Crystal & Symmetry & Theory & Volume per atom [Å³ per atom] \\
\hline
LaTeCl & Pmmn & r2SCAN+rVV10 & 37.2 \\